BiSbSeTe₂ (space group P2/m, monoclinic) by r2SCAN+D3(BJ) -> hole mass (harmonic mean over directions) 0.135 m_e